DFT results

## gaseous c-C4F7⁻, singlet, anion of: heptafluorocyclobutyl radical
ωB97X-D3(BJ) results
lowest Hirshfeld partial charge on any F atom: -0.16 e
highest net charge on an individual fluorine atom from Hirshfeld population analysis: -0.11 e
lowest Hirshfeld partial charge on any C atom: -0.14 e
highest net charge on an individual carbon atom from Hirshfeld population analysis: 0.07 e

## gaseous CF3COF, name: trifluoroacetyl fluoride
ωB97X-D3(BJ) results
lowest Hirshfeld partial charge on any F atom: -0.07 e
highest net charge on an individual fluorine atom from Hirshfeld population analysis: -0.05 e
lowest Hirshfeld partial charge on any C atom: 0.21 e
highest net charge on an individual carbon atom from Hirshfeld population analysis: 0.22 e
O Hirshfeld charge: -0.19 e